DFT results

Crystal  Symmetry  Case  Theory  Density of states within about 0.4 eV of the Fermi level [states/eV per atom]
niobium tungsten iridium oxide (NbWIrO9)  P3  neutral H_{i} center, simulation box of 36 atoms  r2SCAN+SOC  0.300
strontium tungsten oxide (SrW4O12)  Im-3m  neutral O_{i} center, simulation box of 34 atoms  OFR2  0.370